Calculations on Pt₃SSe₂Te₃ [P3m1, No. 156] with rev-vdW-DF2 (remark: without LO-TO splitting) yield a highest Γ-point phonon frequency of 275 cm⁻¹.
Calculations on SrCuSn2Si [I4mm] with PET-OMat-S (machine-learned potential) (remark: without LO-TO splitting) yield a highest Γ-point phonon frequency of 310 cm⁻¹.